DFT results

When the electron-attachment-induced fragmentation of an isolated (CuF)2 cluster into CuF⁻ and CuF is calculated with CCSD(T)//ωB97X-D3(BJ) (remark: not checked against measurements), the 0 K thermochemical limit for the reaction is 0.75 eV.